Simulation summary

Task: estimate the LAK on r2SCAN geometries result for an O atom (bonded to 2 Ga at 1.82 to 1.85 Å) in amorphous InGaZnO4 (cooled at 270 K/ps) (defect-free, quenched sample 6) (remark: such values missed their lab check; a learned potential made the glass; the sign means little, as η is near 1).
Answer: oxygen-17 quadrupolar coupling C_Q -4.36 MHz